DFT results

Compound & Space group & Method & Result \\
\hline
HfSe2O8 & P-3m1 & r2SCAN+rVV10 shifted to the HSE06 gap & long-wavelength refractive index 1.76; high-frequency relative permittivity 3.10; index of refraction at 589 nm 1.78; double refraction at long wavelengths 0.035; birefringence (λ = 589 nm) 0.035; νd 47 \\
C34H42Si4 & P-1 & r2SCAN+rVV10 shifted to the HSE06 gap & long-wavelength refractive index 1.87; high-frequency relative permittivity 3.50; index of refraction at 589 nm 2.04; double refraction at long wavelengths 0.550; birefringence (λ = 589 nm) 0.932; direct absorption onset at α = 1 μm⁻¹ 1.85 eV \\
Sc2Sr2O5 & C2/m & r2SCAN shifted to the HSE06 gap & long-wavelength refractive index 1.90; high-frequency relative permittivity 3.59; index of refraction at 589 nm 1.93; double refraction at long wavelengths 0.067; birefringence (λ = 589 nm) 0.073; νd 36 \\
Na5ClF4 & C2/m & r2SCAN shifted to the HSE06 gap & long-wavelength refractive index 1.41; high-frequency relative permittivity 1.98; index of refraction at 589 nm 1.42; double refraction at long wavelengths 0.007; birefringence (λ = 589 nm) 0.008; νd 68 \\
NbRuMgO6 & P4_2nm & r2SCAN shifted to the HSE06 gap & long-wavelength refractive index 2.56; high-frequency relative permittivity 6.57; index of refraction at 589 nm 2.87; double refraction at long wavelengths 0.092; birefringence (λ = 589 nm) 0.058; direct absorption onset at α = 1 μm⁻¹ 2.49 eV \\
In2Cd3S6 & R3 & r2SCAN+rVV10 shifted to the HSE06 gap & long-wavelength refractive index 2.31; high-frequency relative permittivity 5.32; index of refraction at 589 nm 2.48; double refraction at long wavelengths 0.020; birefringence (λ = 589 nm) 0.043; direct absorption onset at α = 1 μm⁻¹ 2.34 eV \\
MoLa3O7 & P2_12_12_1 & r2SCAN+U shifted to the HSE06 gap & long-wavelength refractive index 2.20; high-frequency relative permittivity 4.82; index of refraction at 589 nm 2.34; double refraction at long wavelengths 0.061; birefringence (λ = 589 nm) 0.109; direct absorption onset at α = 1 μm⁻¹ 2.18 eV \\
CaMnF5 & P21/c & r2SCAN+U shifted to the HSE06 gap & long-wavelength refractive index 1.48; high-frequency relative permittivity 2.18; index of refraction at 589 nm 1.49; double refraction at long wavelengths 0.072; birefringence (λ = 589 nm) 0.077; νd 56 \\
LiCmTe2 & R-3m & r2SCAN+rVV10 shifted to the HSE06 gap & long-wavelength refractive index 2.86; high-frequency relative permittivity 8.18; index of refraction at 589 nm 3.44; double refraction at long wavelengths 0.167; birefringence (λ = 589 nm) 0.500; direct absorption onset at α = 1 μm⁻¹ 1.94 eV \\
C18H20Cu2I2N2O4S2 & P-1 & r2SCAN+rVV10 shifted to the HSE06 gap & long-wavelength refractive index 1.94; high-frequency relative permittivity 3.74; index of refraction at 589 nm 1.93; double refraction at long wavelengths 0.207; birefringence (λ = 589 nm) 0.259; direct absorption onset at α = 1 μm⁻¹ 1.34 eV \\
YSiSe3 & P21/c & r2SCAN shifted to the HSE06 gap & long-wavelength refractive index 2.68; high-frequency relative permittivity 7.18; index of refraction at 589 nm 2.89; double refraction at long wavelengths 0.042; birefringence (λ = 589 nm) 0.039; νd 9.7 \\
Au2Rb2P2S6 & C2/m & r2SCAN+rVV10 shifted to the HSE06 gap & long-wavelength refractive index 2.29; high-frequency relative permittivity 5.22; index of refraction at 589 nm 2.41; double refraction at long wavelengths 0.128; birefringence (λ = 589 nm) 0.147; direct absorption onset at α = 1 μm⁻¹ 2.69 eV \\
LaIClF & R3m & r2SCAN shifted to the HSE06 gap + spin-orbit coupling & long-wavelength refractive index 1.95; high-frequency relative permittivity 3.79; index of refraction at 589 nm 2.00; double refraction at long wavelengths 0.001; birefringence (λ = 589 nm) 0.000; νd 24 \\
C14H16N4O3 & P-1 & r2SCAN+rVV10 shifted to the HSE06 gap & long-wavelength refractive index 1.81; high-frequency relative permittivity 3.26; index of refraction at 589 nm 1.87; double refraction at long wavelengths 0.478; birefringence (λ = 589 nm) 0.580; νd 15 \\
Bi3SbO7 & C222_1 & r2SCAN shifted to the HSE06 gap & long-wavelength refractive index 2.32; high-frequency relative permittivity 5.40; index of refraction at 589 nm 2.42; double refraction at long wavelengths 0.035; birefringence (λ = 589 nm) 0.034; νd 18 \\
C14H16N2O8Zn & P-1 & r2SCAN+rVV10 shifted to the HSE06 gap & long-wavelength refractive index 1.87; high-frequency relative permittivity 3.49; index of refraction at 589 nm 1.99; double refraction at long wavelengths 0.657; birefringence (λ = 589 nm) 0.900; direct absorption onset at α = 1 μm⁻¹ 3.06 eV \\